Formula & Case & Functional & Remark & Result \\
\hline
aqueous-phase reaction in which the ClO⁻ anion oxidizes the Si-H bond of a Si(SiH$_3$)$_3$-H cluster used to model silicon & etchant conc. 1 M, 3 added explicit waters, alternate to the lowest path located, single-step oxidation mechanism & DLPNO-CCSD(T)/CBS//B3LYP-D4 plus ωB97M-V/SMD solvation & this method missed its lab check & free energy of activation ΔG$_{act}$ (25 °C, max. rise from reactants or any prior minimum) 94.0 kJ/mol \\
Si-Si bond oxidation in an aqueous medium with HO$_2$⁻ as the oxidant (silicon represented by a Si(SiH$_3$)$_2$(OH)-SiH$_3$ cluster) & microsolvated by 3 additional H2O, c(etchant) = 1 mol/L, oxidation in multiple steps & LC-ωPBE-D3(BJ)/SMD//B3LYP-D4 & this method missed its lab check & free energy of activation ΔG$_{act}$ (25 °C, max. rise from reactants or any prior minimum) 53.2 kJ/mol; log10 of the Eyring rate constant per bond (s⁻¹) at 25 °C and 1 M etchant 3.5 \\
breaking of the Si-O bond in a cluster model of SiO$_2$, Si(OSiH$_3$)(OH)$_2$-OSiH$_3$, on reaction with HF in the aqueous phase & no further explicit waters, etchant at 1 mol/L, an alternative to the lowest path found, associative path & LC-ωPBE-D3(BJ)/SMD//B3LYP-D4 & this method missed its lab check & free energy of activation ΔG$_{act}$ (25 °C, max. rise from reactants or any prior minimum) 101.9 kJ/mol \\
OH⁻ attack on a Ga(OH)$_2$(H$_2$O)-PH$_2$ cluster representing GaP with Ga–P bond rupture in aqueous medium & 2 further explicit waters, etchant at 1 mol/L, an alternative to the lowest path found, hydrolysis & LC-ωPBE-D3(BJ)/SMD//B3LYP-D4 & this method missed its lab check; the metal has fewer neighbors than in many solids, so may react far more easily than its film; the metal may hold too few waters; ωB97M-V's barriers on metals are below measured ones & free energy of activation ΔG$_{act}$ (25 °C, max. rise from reactants or any prior minimum) 94.0 kJ/mol \\
H$_2$SO$_4$-assisted SiF$_3$-N(SiH$_3$)$_2$ + H2O reaction (aqueous Si–N cleavage, silicon nitride cluster model) & reactants plus 3 explicit H2O, preformed etchant complex conc. 1 M, associative mechanism & r2SCAN-D4/SMD//B3LYP-D4 & this method missed its lab check; ωB97M-V's Si-N barriers are far below those from measured etch rates & free energy of activation ΔG$_{act}$ (25 °C, max. rise from reactants or any prior minimum) 45.1 kJ/mol; log10 of the reaction rate per bond in 1/s from the Eyring equation at 25 °C with the preassociated etchant complex at 1 M 4.9 \\
attack of HF$_2$⁻, accompanied by NH$_4$⁺, that cleaves the Hf–O bond of Hf(OH)$_3$-OHf(OH)$_3$ (a molecular model of HfO$_2$) in water & 3 additional explicit water molecules, 1 M preassociated etchant, incoming ligand binds to the metal first & PBE0-D3(BJ)/SMD//B3LYP-D4 & this method missed its lab check; the metal has fewer neighbors than in many solids, so may react far more easily than its film; the metal may hold too few waters; ωB97M-V's barriers on metals are below measured ones; forms with a further bridge, which can be much lower, were left out & Gibbs free energy barrier at 25 °C (largest rise from the reactants or any preceding minimum, including off-path minima) 73.3 kJ/mol; log10 of the reaction rate per bond in 1/s from the Eyring equation at 25 °C with the preassociated etchant complex at 1 M 0.0 \\
breaking of the W-O bond in a cluster model of WO$_3$, WO$_2$(OH)-OWO$_2$OH, on reaction with H$_2$SO$_4$ in the aqueous phase & 3 additional explicit water molecules, 1 M preassociated etchant, incoming ligand binds to the metal first & LC-ωPBE-D3(BJ)/SMD//B3LYP-D4 & this method missed its lab check; a lower path may exist; the metal has fewer neighbors than in many solids, so may react far more easily than its film; the metal may hold too few waters; ωB97M-V's barriers on metals are below measured ones; forms with a further bridge, which can be much lower, were left out & free energy of activation ΔG$_{act}$ (25 °C, max. rise from reactants or any prior minimum) 49.9 kJ/mol; log10 of the reaction rate per bond in 1/s from the Eyring equation at 25 °C with the preassociated etchant complex at 1 M 4.1 \\
Si–Cl cleavage step in the wet etching of SiO$_2$ containing residual Cl by aqueous HF$_2$⁻ (cluster model Si(OSiH$_3$)$_3$-Cl) & 3 additional explicit water molecules, 1 M etchant, direct pathway without an adduct, not the lowest path found & PBE0-D3(BJ)/SMD//B3LYP-D4 & this method missed its lab check & free energy of activation ΔG$_{act}$ (25 °C, max. rise from reactants or any prior minimum) 58.9 kJ/mol \\